DFT results

Calculations on Cs2SN2 (space group R-3m, rhombohedral) with DFT (LDA) yield a theoretical band gap of 0.98 eV.